formula, space group, method, remark, result, expt.
Cr2 O6 Sn1 Sr1, "R3, no. 146", r²SCAN+U and HSE06, -, ε∞ 4.54; ionic part of the relative permittivity 7.56; refractive index (RI) 2.13; birefringence Δn 0.052; optical reflectivity at photon energies below Eg 0.130; electronic polarizability 14.8 Å³ per formula unit, -
TiSnF6, C2/c, r²SCAN, -, ε∞ 3.01; refractive index (RI) 1.73; birefringence Δn 0.070; optical reflectivity at photon energies below Eg 0.072; electronic polarizability 11.3 Å³ per formula unit; highest LO frequency of the IR-active modes 696 cm⁻¹, -
Ge2 S1 Se1, "R3m, no. 160", r²SCAN and r²SCAN+rVV10, -, ε∞ 8.35; ionic part of the relative permittivity 3.10; refractive index (RI) 2.89; birefringence Δn 0.372; optical reflectivity at photon energies below Eg 0.236; electronic polarizability 16.9 Å³ per formula unit, -
Ag1 F6 In1 Sr1, "P42nm, no. 102", HSE, -, ε∞ 2.15; refractive index (RI) 1.47; birefringence Δn 0.028; optical reflectivity at photon energies below Eg 0.036; electronic polarizability 10.1 Å³ per formula unit, -
Al1 Cu1 Ga1 O4, "P4122, no. 91", HSE, -, ε∞ 3.74; refractive index (RI) 1.93; birefringence Δn 0.090; optical reflectivity at photon energies below Eg 0.101; electronic polarizability 7.78 Å³ per formula unit, -
HfNb(PO4)3, R3c, r²SCAN, -, ε∞ 3.09; ionic part of the relative permittivity 7.15; refractive index (RI) 1.76; birefringence Δn 0.033; optical reflectivity at photon energies below Eg 0.075; electronic polarizability 24.6 Å³ per formula unit, -
In1 S6 Sc3, "R3, no. 146", HSE, -, ε∞ 6.85; refractive index (RI) 2.62; birefringence Δn 0.008; optical reflectivity at photon energies below Eg 0.200; electronic polarizability 33.9 Å³ per formula unit, -
Au2 Cs2 Se3, "C2/c, no. 15", HSE, -, ε∞ 5.04; refractive index (RI) 2.25; birefringence Δn 0.322; optical reflectivity at photon energies below Eg 0.147; electronic polarizability 31.7 Å³ per formula unit, -
Ca1 H6 Ir1 Na1, "F-43m, no. 216", r²SCAN, -, ε∞ 3.66; ionic part of the relative permittivity 4.50; refractive index (RI) 1.91; birefringence Δn 0.000; optical reflectivity at photon energies below Eg 0.098; electronic polarizability 10.4 Å³ per formula unit, -
Al2 S2 Se1, "I41md, no. 109", HSE, -, ε∞ 4.37; refractive index (RI) 2.09; birefringence Δn 0.043; optical reflectivity at photon energies below Eg 0.125; electronic polarizability 15.2 Å³ per formula unit, -
Ga1 O3 Y1, "C2/c, no. 15", r²SCAN, -, ε∞ 3.60; ionic part of the relative permittivity 8.77; refractive index (RI) 1.90; birefringence Δn 0.067; optical reflectivity at photon energies below Eg 0.096; electronic polarizability 7.38 Å³ per formula unit, -
Cu2 La2 O2 S1 Te1, "P4mm, no. 99", r²SCAN, -, ε∞ 7.35; ionic part of the relative permittivity 13.6; refractive index (RI) 2.71; birefringence Δn 0.210; optical reflectivity at photon energies below Eg 0.213; electronic polarizability 24.3 Å³ per formula unit, -
LaYSb2O8, I-4, r²SCAN, -, ε∞ 4.07; ionic part of the relative permittivity 16.1; refractive index (RI) 2.02; birefringence Δn 0.030; optical reflectivity at photon energies below Eg 0.114; electronic polarizability 19.5 Å³ per formula unit, -
BaSiO3, C2/c, r²SCAN, -, ε∞ 2.70; ionic part of the relative permittivity 5.00; refractive index (RI) 1.64; birefringence Δn 0.033; optical reflectivity at photon energies below Eg 0.059; electronic polarizability 7.37 Å³ per formula unit, BaSiO3 (P212121): refractive index = 1.67
Cd3 S4 Zn1, "P-43m, no. 215", r²SCAN, -, ε∞ 5.51; ionic part of the relative permittivity 3.55; refractive index (RI) 2.35; birefringence Δn 0.000; optical reflectivity at photon energies below Eg 0.162; electronic polarizability 27.3 Å³ per formula unit, -
B1 F1 Mg2 O3, "Pnma, no. 62", HSE, -, ε∞ 2.49; refractive index (RI) 1.58; birefringence Δn 0.057; optical reflectivity at photon energies below Eg 0.050; electronic polarizability 5.38 Å³ per formula unit, -
Ba1 Cu1 O6 Se2, "C2/c, no. 15", HSE, -, ε∞ 3.15; refractive index (RI) 1.77; birefringence Δn 0.209; optical reflectivity at photon energies below Eg 0.078; electronic polarizability 16.6 Å³ per formula unit, -
Ca2CoZrO6, P21/c, r²SCAN+U and PBEsol+U, -, ε∞ 7.63; ionic part of the relative permittivity 17.5; refractive index (RI) 2.76; birefringence Δn 0.076; optical reflectivity at photon energies below Eg 0.219; electronic polarizability 18.8 Å³ per formula unit, -
F1 In1 Mo1 O4, "C2/m, no. 12", HSE, -, ε∞ 2.82; refractive index (RI) 1.68; birefringence Δn 0.072; optical reflectivity at photon energies below Eg 0.064; electronic polarizability 10.8 Å³ per formula unit, -
Br1 Lu1 O1, "P4/nmm, no. 129", r²SCAN and r²SCAN+rVV10, -, ε∞ 4.02; ionic part of the relative permittivity 9.63; refractive index (RI) 2.01; birefringence Δn 0.160; optical reflectivity at photon energies below Eg 0.112; electronic polarizability 6.97 Å³ per formula unit, -
Ge1 S5 Sn4, "I4, no. 79", r²SCAN, has imaginary modes, ε∞ 22.9; refractive index (RI) 4.78; birefringence Δn 0.556; optical reflectivity at photon energies below Eg 0.428; electronic polarizability 50.8 Å³ per formula unit; highest LO frequency of the IR-active modes 247 cm⁻¹, -
Ca5Bi3F, I4/mcm, r²SCAN and r²SCAN+rVV10, -, ε∞ 11.2; ionic part of the relative permittivity 12.4; refractive index (RI) 3.34; birefringence Δn 0.291; optical reflectivity at photon energies below Eg 0.291; electronic polarizability 47.5 Å³ per formula unit, -
Au1 Cu1 S2 Se2, "P21/m, no. 11", r²SCAN, -, ε∞ 14.8; ionic part of the relative permittivity 1.44; refractive index (RI) 3.85; birefringence Δn 1.185; optical reflectivity at photon energies below Eg 0.345; electronic polarizability 24.7 Å³ per formula unit, -
As4 Ba1 Sr2, "Fdd2, no. 43", HSE, -, ε∞ 9.17; refractive index (RI) 3.03; birefringence Δn 0.569; optical reflectivity at photon energies below Eg 0.254; electronic polarizability 36.4 Å³ per formula unit, -